Relaxed structures from a DFT study of the aqueous cleavage of the Si-O bond of Si(CH3)3-OSi(OH)3 (a cluster model of a silylated oxide or low-k film) by water (helped by H3PO4); 3 further explicit waters

They can include metastable forms and fragments. Learned potentials proposed many of the starting structures.

The reactants' complex (3 C, 23 H, 12 O, 1 P and 2 Si atoms, singlet), relaxed in B3LYP-D4 in a continuum of water:
41
pbc="F F F"
C 2.572 -3.017 0.246
Si 2.815 -1.231 0.702
C 4.129 -0.435 -0.351
C 3.157 -1.024 2.518
O 1.342 -0.445 0.365
Si 0.882 1.128 0.251
O 1.943 2.113 1.01
O 0.759 1.608 -1.295
O -0.546 1.203 1.044
O -1.314 0.519 -2.605
O -2.608 -1.077 -0.756
P -2.07 -1.893 0.481
O -1.952 -0.888 1.686
O -0.613 -2.302 0.038
O -2.875 -3.077 0.842
O -4.59 0.515 -0.557
O -2.108 3.226 0.516
O -3.154 2.423 -1.879
H 1.812 -3.498 0.881
H 3.522 -3.561 0.382
H 2.265 -3.125 -0.806
H 3.872 -0.502 -1.42
H 4.268 0.628 -0.094
H 5.095 -0.946 -0.2
H 3.275 0.038 2.782
H 2.333 -1.441 3.121
H 4.084 -1.552 2.797
H 2.765 2.363 0.563
H 0.047 1.194 -1.852
H -1.158 1.989 0.868
H -1.209 0.118 -3.481
H -2.495 1.823 -2.304
H -3.439 -0.483 -0.614
H -1.42 -0.05 1.487
H 0.092 -1.602 0.108
H -4.201 1.297 -1.023
H -4.744 0.808 0.355
H -2.844 3.301 1.143
H -2.526 3.016 -0.356
H -1.689 -0.18 -2.024
H -3.474 3.02 -2.572
